{"formula": "HfGeSeTe₃", "sg": "Cmc2₁", "xc": "PET-OMat-S+D3(BJ) (machine-learned potential)", "wavenumber of the lowest-lying optical phonon at the Brillouin zone centre (negative if imaginary) [cm-1]": 41.35}
{"formula": "C₁₈H₈N₄O₂", "sg": "C2/m", "case": "at 4 GPa", "xc": "r2SCAN+D3(BJ)", "wavenumber of the lowest-lying optical phonon at the Brillouin zone centre (negative if imaginary) [cm-1]": 70.45}
{"formula": "ordered Y₂Te₀.₇₅Se₀.₂₅", "sg": "Amm2", "xc": "MACE-MPA-0 (machine-learned potential)", "wavenumber of the lowest-lying optical phonon at the Brillouin zone centre (negative if imaginary) [cm-1]": -32.55}
{"formula": "Ga₄SnSb₂Se", "sg": "I-42m", "xc": "PBEsol", "wavenumber of the lowest-lying optical phonon at the Brillouin zone centre (negative if imaginary) [cm-1]": 49.86}
{"formula": "ordered FeAl₁.₅Ga₀.₅", "sg": "Fd-3m", "xc": "PBEsol", "wavenumber of the lowest-lying optical phonon at the Brillouin zone centre (negative if imaginary) [cm-1]": 121.2}
{"formula": "intermetallic Y₂TaNbPb₂", "sg": "P-4m2", "xc": "PET-MAD-S 1.6 (machine-learned potential)", "wavenumber of the lowest-lying optical phonon at the Brillouin zone centre (negative if imaginary) [cm-1]": 56.08}
{"formula": "iridium nickel germanide (IrNi₇Ge₄)", "sg": "P-3m1", "xc": "SevenNet-0 (machine-learned potential)", "wavenumber of the lowest-lying optical phonon at the Brillouin zone centre (negative if imaginary) [cm-1]": 28.64}
{"formula": "hafnium vanadium germanide (Hf₂VGe₂)", "sg": "P4/mbm", "xc": "PET-OMat-S (machine-learned potential)", "wavenumber of the lowest-lying optical phonon at the Brillouin zone centre (negative if imaginary) [cm-1]": 61.58}